Computed values

When Li$_3$SO$_4$F (P$\bar{4}$3m) is calculated with PBEsol, the highest zone-centre vibration of the computed cell is 1114 cm⁻¹.
When TePCl (P3m1) is calculated with PET-MAD-S 1.6+D3(BJ) (machine-learned potential), the highest zone-centre vibration of the computed cell is 344.9 cm⁻¹.
When ordered CaOBr$_{0.5}$Cl$_{0.5}$ (C2/m) is calculated with BEEF-vdW, the highest zone-centre vibration of the computed cell is 823.5 cm⁻¹.
We ran LDA on Pb$_3$Cl$_3$IBr$_2$ (R3) and found that its highest zone-centre vibration of the computed cell is 167.0 cm⁻¹, its energy of mixing from PbClI and PbClBr in the P3m1 structure is 2.675 meV/atom, its hole mass (harmonic mean over directions) is 0.715 m_e, its shear modulus (Hill average) is 8.33 GPa, its Young's modulus (Hill average) is 22.20 GPa and its Poisson's ratio (Hill average) is 0.333.
When In$_2$Al$_3$GaAs$_4$Sb$_2$ (Cm) is calculated with r2SCAN, the highest zone-centre vibration of the computed cell is 354.7 cm⁻¹ and the energy of mixing from InGa2As2Sb and InAl2As2Sb in the Cm structure is 1.665 meV/atom.
When ordered Sn$_{0.25}$Si$_{0.75}$O$_2$ (P1) is calculated with PBEsol, the highest zone-centre vibration of the computed cell is 1104 cm⁻¹.
When FeIr$_3$ (Fmmm) is calculated with HSE06 (remark: doubtful), the highest zone-centre vibration of the computed cell is 235.1 cm⁻¹.
We ran PET-OMat-S (machine-learned potential) on AlCoRhNi (Pmmm) and found that its highest zone-centre vibration of the computed cell is 348.9 cm⁻¹.